First-principles data

* Co at the Σ5 symmetric tilt grain boundary on the (310) plane with [001] tilt axis in fcc Cu, substitutional at the most compressed Cu site, one solute per 0.81 nm²: r2SCAN (remark: this method missed its lab check) E_seg relative to a substitutional site in bulk Cu (negative if bound) 0.15 eV
* ZrO2(-111) (monoclinic, hydroxylated, bridging OH at 4.5 nm⁻²), Si atom (bonded to 2 N and 2 C) of intact adsorbed SiMe2(NMe2)2, surface coverage 0.75 nm⁻²: HSE06 ΔSCF on r²SCAN+rVV10 geometries (remark: not checked against measurements; a bond of the surface opens) Si 2p3/2 XPS peak shift in binding energy, referenced to the Si site bonded to 2 N and 2 C in SiMe2(NMe2)2 gas 0.34 eV
* amorphous In-Ga-Zn oxide (In:Ga:Zn = 1:3:2), Zn atom (neighbours O at 1.91, 1.99, 2.04 and 2.15 Å; H at 1.71 Å; nearest metal Ga at 2.98 Å; 1.71 Å from the defect) at interstitial H (charge 0; as H on metal; nearest metals Zn at 1.7 Å, Zn at 1.9 Å, Zn at 2.7 Å, In at 2.8 Å and Zn at 2.8 Å): HSE06 on r²SCAN geometries (remark: a learned potential made the glass; the isotropic part lacks core polarization; this form is never the stable one in HSE06) isotropic HFCC of ⁶⁷Zn -2.0 MHz, principal ⁶⁷Zn hyperfine coupling constant of smallest magnitude -10.1 MHz, principal ⁶⁷Zn hyperfine coupling constant of intermediate magnitude -13.9 MHz, ⁶⁷Zn hyperfine tensor eigenvalue of greatest magnitude 18.2 MHz
* HCHO adsorbed on the Ru (0001) facet: rev-vdW-DF2 adsorption zero-point energy difference, adsorbed minus free state 0.07 eV, total net Bader charge summed over the adsorbate atoms -0.59 e, work function change upon adsorption at one adsorbate per 1.02 nm² -0.17 eV, wavenumber of the stiffest harmonic adsorbate mode 2971 cm^-1
* pristine Pt(111), reaction [C5H14NSi]* + HfCl4 → Cl* + [C5H14NSi]HfCl3* at a full inhibitor layer of (dimethylamino)trimethylsilane (bound by SiMe3(NMe2) → SiC5H14N* + ½ H2; 1.8 per nm²), lateral cell area: 1.67 nm²: r²SCAN+rVV10 q_B(reacting Pt, TS) from Bader charge analysis 0.10 e, q_B(reacting N, TS) from Bader charge analysis -1.47 e, q_B(reacting Hf, TS) from Bader charge analysis 2.34 e, q_B(reacting Cl, TS) from Bader charge analysis -0.47 e
* elemental silicon-I, complex formed by a substitutional C atom and interstitial Cl (C_Si–Cl_i), charge -1, Cs but nearly C3v symmetry, local vibrational mode: the 2nd highest of 3: r2SCAN harmonic vibrational frequency 721 cm^-1, harmonic wavenumber for a supercell of 64 lattice sites with single-k-point sampling 697 cm^-1, harmonic LVM frequency (defect carbon as ¹³C instead of ¹²C) 699 cm^-1, harmonic frequency with one ²⁸Si atom 1.90 Å from the defect's C replaced by ³⁰Si 718 cm^-1
* wurtzite AlN co-doped with Zn (16.7% of cation sites) and Hf (16.7% of cation sites), (0001) film, 0% epitaxial strain, one Al32Zn8Hf8N48 SQS supercell: r²SCAN+rVV10 mean Z* of N normal to the c axis -2.66 e, average Born effective charge of N, ∥ c -2.85 e
* isolated neutral P–Se atom pair, lowest state identified, atoms colliding head-on, vs. initial relative kinetic energy: scalar-relativistic MP2 (remark: not checked against measurements) internuclear separation at closest approach for E = 1 eV 1.616 angstrom, internuclear separation at closest approach for E = 3 eV 1.559 angstrom, internuclear separation at closest approach for E = 10 eV 1.432 angstrom, internuclear separation at closest approach for E = 30 eV 1.246 angstrom, internuclear separation at closest approach for E = 100 eV 0.974 angstrom, internuclear separation at closest approach for E = 300 eV 0.723 angstrom
* polar orthorhombic (Pca21) Hf0.5Zr0.5O2 with Ge on 6.25% of the cation sites and Ti on 6.25% of the cation sites, stress-free, one quasi-random Hf14Zr14Ge2Ti2O64 cell, single domain, axis 1 the long one and 3 along the polarization as counted from fluorite: LDA (remark: not checked against measurements) elastic stiffness constant C11 331 GPa, elastic stiffness constant C22 384 GPa, elastic stiffness constant C33 383 GPa, elastic stiffness constant C23 130 GPa, elastic stiffness constant C13 101 GPa, elastic stiffness constant C12 128 GPa
* BeO (space group P63mc), slip by 1/3[2-1-10] on (0001), in the shuffle set: r2SCAN Burgers vector magnitude of the slip 2.691 angstrom
* CO2* → CO* + O* on the Al-terminated Al3Ta(110) surface: harmonic transition-state theory on r²SCAN+rVV10//rev-vdW-DF2 (remark: the same calculation in rev-vdW-DF2 missed its lab check on barriers; the saddle has no imaginary mode on a rigid slab) base-10 logarithm of the forward reaction rate constant in s⁻¹ at 200 °C 10.9, base-10 logarithm of the forward reaction rate constant in s⁻¹ at 300 °C 11.3, base-10 logarithm of the forward reaction rate constant in s⁻¹ at 400 °C 11.5, log10 of the reactive uptake coefficient per gas-surface collision at T = 300 °C 0.0
* CpH adsorbed on Si-terminated IrSi(011) (axes b < a < c): rev-vdW-DF2 closest C(ads)–Ir(surf) contact 2.33 angstrom, closest C(ads)–Si(surf) contact 1.91 angstrom, length of the longest C-C bond within the adsorbed species 1.56 angstrom
* the reaction BHN(CH3)2* → BN(CH3)2* + H* on W(110): optB88-vdW//rev-vdW-DF2 (remark: not checked against measurements) ΔE_rxn (species adsorbed separately) -0.08 eV
* gas-phase ligand-exchange TS for MoI4 + SiH2Cl2 → MoClI3 + SiH2ClI, reaction path with spin multiplicity 3: ωB97X-D3(BJ) length of the Mo-I bond being cleaved 2.62 angstrom, Mo-I Mayer bond order (breaking bond) 0.91, length of the Si-Cl bond being cleaved 2.29 angstrom, Si-Cl Mayer bond order (breaking bond) 0.71, distance between the Mo and Cl atoms of the bond being made 2.52 angstrom, Mayer bond order (MBO) of the Mo–Cl bond being formed 0.56
* indium gallium zinc oxide (InGaZnO4) (space group P2/m), Co replacing Ga (CoGa), Ga and Zn ordered in rows, charge 0, spin 2, about Cs symmetry, nucleus: O with 1 Ga at 1.88 Å, 2 Zn at 1.97 Å and 1 Co at 2.16 Å, 2.16 Å from the atom with the most spin: HSE06 ¹⁷O isotropic hyperfine coupling constant -9.46 MHz, anisotropic ¹⁷O hyperfine coupling constant b (A∥ = a + 2b) -3.92 MHz, net unpaired spin inside the atomic Voronoi polyhedron 0.075 electrons, l = 0 projected spin population in the atom's PAW sphere 0.005 electrons, atomic p spin population ρ_p (PAW sphere) 0.066 electrons
* zirconium trialuminide (Al3Zr) (space group I4/mmm), Zr-rich by 0.2 at.%, D0_23 phase: PBEsol + transition-state theory with r²SCAN vibrations (remark: the same calculation in r2SCAN missed its lab check on diffusion in compounds; a lower path may exist) Arrhenius activation energy of the basal-plane mass-transport diffusion coefficient of Zr (not the tracer coefficient) at 300 °C 2.33 eV, log10 of the mass-transport (not tracer) diffusion coefficient of Zr in cm²/s at 100 °C in the basal plane -36.2, log10 of the mass-transport (not tracer) diffusion coefficient of Zr in cm²/s at 300 °C in the basal plane -25.2, log10 of the mass-transport (not tracer) diffusion coefficient of Zr in cm²/s at 400 °C in the basal plane -22.2